Simulation summary

We ran MACE-MPA-0 (machine-learned potential) on Y2TaN3O in Immm and found that its min. optical phonon freq. at Γ (imag. as negative) is -161.5 cm^-1.
We ran r2SCAN+SOC on HfZr2N2 in Immm and found that its N(E) within ~0.2 eV of E_F is 0.449 states/eV per atom.
When Li2HgSiS3Se in Cc is calculated with PET-OMat-S (machine-learned potential), the bulk modulus B_0 is 37 GPa.
We ran PBEsol+DMFT on the Co-Ag-Cu compound CoAg₄Cu₃ in P3m1 (ε_biax = -0.75% in the (10-10) plane) and found that its theoretical energy band gap is 0.00 eV.
When AlIn2Se3 in P1 (+2.4% uniaxial strain along [010]) is calculated with sX-LDA, the theoretical direct band gap is 1.251 eV.
We ran r2SCAN meta-GGA on BaCrNbO₆Sr in F-43m (spins antiparallel between neighbouring (111) planes) and found that its V/N is 12.7 Å^3/atom.
When CN₂V₃W in Imm2 (under biaxial strain of +2.4% in the (010) plane, other dimensions fixed) is calculated with PET-OMAD-S (machine-learned potential), the total energy per atom referenced to zero strain is 23.39 meV per atom and the ⟨σ_∥⟩ (tension positive) is 14.55 GPa.
We ran HSE06 hybrid DFT on Al₄InPSb₄ in I-4 and found that its theoretical direct band gap is 2.059 eV.